r²SCAN predicts that In2GaAlP4 in Cm has a lowest zone-centre optic mode frequency (negative when imaginary) of 65.73 cm⁻¹, a mean clamped-ion dielectric constant of 8.942 and a directionally averaged long-wavelength refractive index of 2.990.
r²SCAN gives Br6HgInNa in P312 a volume per atom of 31 Å³ per atom.
PBEsol predicts that HfP2 in P6/mmm has a calculated energy gap of 0.0 eV.
r²SCAN gives As5BGa4 in R3m (+0.5% uniaxial strain along [11-20]) a strain-induced change in total energy of 0.204 meV/atom and a σ_uniaxial (tensile > 0) of 0.622 GPa.
PBEsol predicts that Al2Ga3P4Sb in R3m has a volume per atom of 22 Å³ per atom.
PBEsol gives AgPN2 in I-42d an orientationally averaged effective hole mass (harmonic average) of 1.291 m₀, a GH of 83.04 GPa, a Young's modulus (Voigt–Reuss–Hill average) of 218.7 GPa, a C11 of 298.4 GPa and a C12 of 130.0 GPa.
MACE-MPA-0 (machine-learned potential) predicts that GaN3Zr4 in Pm-3m (remark: without LO-TO splitting) has a highest optical phonon frequency at Γ of 399 cm⁻¹.
rSCAN gives Hf3Zr in Pm-3m a calculated energy gap of 0.0 eV.
PET-MAD-S 1.6 (machine-learned potential) predicts that Cu2Ge2LaY in P-3m1 has a GH of 50.50 GPa, a Young's modulus (Voigt–Reuss–Hill average) of 125.3 GPa, a C11 of 168.3 GPa, a C12 of 46.19 GPa, a C13 of 51.11 GPa and a C33 of 105.8 GPa.
MS2 gives InO6SbTe in P312 a calculated Eg^dir of 1.583 eV.
DSH predicts that Na3VS3Se in R3m (on the lattice of Ag3VS3Se) has a calculated Eg^dir of 4.976 eV.
r²SCAN gives AlCTaZr in Cm an average nearest-neighbor distance around Zr (CN = 3) of 2.272 Å and an average nearest-neighbor distance around Ta (CN = 3) of 2.189 Å.
HSE06+BSE gives ZrSiO4 in I-4 (on the lattice of TiSiO4) a ground-state direct-exciton binding energy of 1.613 eV, an excitation energy of the lowest-lying bright excitonic state of 5.053 eV and a n(589 nm) with excitonic effects of 1.660. Experiment gives unstrained ZrSiO4 (zircon, I41/amd) a refractive index of 1.923 (white light).
PBEsol predicts that As2Ca3 in P-3m1 has a volumetric mass density of 3.317 g/cm^3, an avg. NN distance rNN of 2.936 Å, a unit cell dimension a of 4.835 Å, a length of lattice vector c of 6.677 Å and an average As-site bond length (8 nearest neighbors) of 3.098 Å. Experiment gives As2Ca3 (phase not stated) a density of 3.031 g/cm³ (298 K).
r2SCAN+D3(BJ) predicts that N4SiSnZn2 in I-4 (+2% biaxial strain in the (001) plane) has a calculated energy gap of 1.8 eV.
r²SCAN predicts that MgHg2Zn2Te5 in R3m has a volumetric mass density of 6.140 g/cm^3, an avg. NN distance rNN of 2.722 Å, a unit cell dimension a of 4.496 Å, a length of lattice vector c of 55.36 Å and an average Mg-site bond length (4 nearest neighbors) of 2.777 Å.
LDA gives AlMoSi in P3_212 a density of states within about 0.2 eV of the Fermi energy of 0.539 states/eV per atom.
PBEsol predicts that Ca2CuO3 in Immm (-2% uniaxial strain along [100]) has a lowest zone-centre optic mode frequency (negative when imaginary) of 161.5 cm⁻¹.
PBEsol predicts that Ag2AuIn in P4/mmm (remark: doubtful: the cell and its end members may not have kept one structure) has an excess enthalpy over a mechanical mixture of Pm-3m Ag3In and Pm-3m Au3In of -37.76 meV/atom.
LDA gives AlMo in Cmcm a density of states within about 0.2 eV of the Fermi energy of 0.730 states/eV per atom and an average band velocity magnitude at EF of 3.573 10⁵ m/s.
PBEsol predicts that Al3CuRu2 in Cmmm has a bulk modulus of 188 GPa.
PBEsol predicts that Au6CdPd in I4/mmm (at 2 GPa) (remark: without LO-TO splitting) has a highest optical phonon frequency at Γ of 169 cm⁻¹.
PBEsol predicts that MnMg3Se4 in P-42m has a net magnetization of 0.0 μB/atom.
DD-RSH-CAM predicts that SrMgS4 in I222 has a calculated Eg^dir of 3.941 eV.
LDA (VWN) gives AlCuS2 in P6_3/mmc (+1.2% uniaxial strain along [11-20]) a calculated Eg^dir of 1.488 eV. As measured, unstrained AlCuS2 (chalcopyrite, I-42d) has a band gap of 3.49 eV (direct).
SevenNet-0 (machine-learned potential) predicts that HfFe5 in Cmmm (remark: doubtful: it relaxed to a cell whose proportions differ from the given one's by over 8%) has a lowest zone-centre optic mode frequency (negative when imaginary) of -56.48 cm⁻¹.
MACE-MPA-0 (machine-learned potential) gives AlCdCuS3 in Cm (-2% biaxial strain in the (001) plane) (remark: without LO-TO splitting) a highest optical phonon frequency at Γ of 438 cm⁻¹.
vdW-DF-cx predicts that Ba2ZrPbO6 in I4/m has a ΔEf of -2.8 eV atom⁻¹.
PBEsol predicts that GaNbO4 in F-43m has a bulk modulus of 91 GPa.
r²SCAN gives Ge2HfNi2Pd in P4mm (+2% biaxial strain in the (001) plane) a density of states within about 0.2 eV of the Fermi energy of 0.894 states/eV per atom, an isotropically averaged Drude plasma energy of 3.824 eV, an ab-plane unscreened plasma frequency of 4.160 eV, a product of resistivity and electron mean free path, averaged over directions of 10.90 10⁻¹⁶ Ω m², an in-plane ρ0 × λ (⊥ c) of 9.648 10⁻¹⁶ Ω m² and a strain-induced change in total energy of 4.400 meV/atom.
PET-OMat-S (machine-learned potential) predicts that TaCoCu4 in F-43m has a bulk modulus of 179 GPa.
r²SCAN predicts that S2Sc3Se in Cmcm has a volumetric mass density of 4.074 g/cm^3, an avg. NN distance rNN of 2.629 Å, a unit cell dimension a of 11.06 Å, a b-axis lattice constant of 6.367 Å, a length of lattice vector c of 6.435 Å and an average nearest-neighbor distance around S (CN = 6) of 2.640 Å.